Computed values

Ir(111)-(2×2) with 0.25 ML of O in fcc sites, surface Ir atom (bonded to 9 Ir, and to As of the adsorbate; 1.2 Å below the adsorbate-free surface's top heavy atom) beside intact adsorbed AsH3, at a coverage of 0.98/nm² by r²SCAN ΔSCF on r²SCAN+rVV10 geometries (remark: its lab check passed, but had no case like this) → EB(Ir 4f7/2) (EF = 0, calibrated to one experimental line) 60.52 eV, iridium 4f7/2 core-electron binding energy shift (ΔCEBE) from the same level in the substrate -0.29 eV, Ir 4f7/2 CLS in the initial-state approximation, relative to the substrate peak -0.48 eV, relaxation contribution to the Ir 4f7/2 chemical shift with respect to the substrate peak 0.19 eV